## ScBi3O6 [P2_1/c, no. 14], neutral Bi vacancy (V(Bi)) (6-fold site), 40-atom supercell, referenced to the pure elements
DFT (r2SCAN) results
defect formation energy: 3.23 eV

## Hf5CuZn4 (1 1 0) surface [P4/mmm, no. 123], film thickness 9.2 Å
DFT (LDA) results
remark: doubtful: it includes the strain energy of another functional's geometry
surface energy: 2.37 J/m²

## Zr5Te4 [I4/m], Ru substituting for Zr (12-fold site), 1 in 15
DFT-PBEsol results
density of states within about 0.4 eV of the Fermi level: 0.637 states/eV per atom

## Ag7Al3 [Pmm2, no. 25]
DFT-PBEsol results
remark: doubtful
density of states within about 0.2 eV of the Fermi level: 0.278 states/eV per atom

## MgTi3O6 (11-20) surface [R-3, no. 148], film thickness 7.7 Å
DFT (LDA) results
remark: doubtful: it includes the strain energy of another functional's geometry
surface energy: 1.57 J/m²

## TaVMo [Imma, no. 74]
DFT (r2SCAN) results
energy of formation: -0.15 eV per atom

## Sc9NbGe6 [P1], middle pair
DFT (r2SCAN) results
interaction energy of the pair (negative for attraction): -0.005 eV

## Y3IrNi2Al3 (10-10) surface [P-62m, no. 189], film thickness 6.0 Å
BLYP results
density of states within about 0.2 eV of the Fermi level: 0.742 states/eV per atom

## InSbSe [Pm, no. 6], isolated sheet, 1-layer
r2SCAN+D3(BJ) results
remark: doubtful
electron affinity: 3.68 eV

## TiCu2Al [Fm-3m], Mn substituting for Ti, 1 in 8
r2SCAN+rVV10 results
density of states within about 0.4 eV of the Fermi level: 0.371 states/eV per atom
spin polarisation near the Fermi level: 8.28 %
net spin moment of the cell: 4.811 μB
largest spin moment on one atom: 3.968 μB

## NiAs-type TiSe, Zr-on-Ti substitution (Zr(Ti)), sublattice concentration 1/18
DFT (r2SCAN) results
substitution energy: -0.23 eV

## PdAg3 (1 0 0) surface [Pmmn, no. 59], film thickness 11.6 Å
DFT-PBEsol results
density of states within about 0.2 eV of the Fermi level: 0.274 states/eV per atom

## MgZrPdAg [F-43m], (110) surface, 13.9 Å film
TM results
work function: 3.90 eV

## Ru2Co3 [Immm], (001) surface, 12.6 Å film
DFT-PBEsol results
work function: 4.62 eV

## Cr3FeCo4 [Fmm2, no. 42]
DFT-PBEsol results
density: 8.987 g/cm³
mean distance to the nearest neighbour: 2.410 Å
lattice constant a: 4.885 Å
lattice constant b: 7.883 Å
lattice constant c: 8.590 Å
mean distance from Cr to its 12 nearest neighbours: 2.448 Å

## CaAuBi2 [I4/mmm], (100) surface, 11.7 Å film
PET-OMAD-S (machine-learned potential) results
surface energy: 0.56 J/m²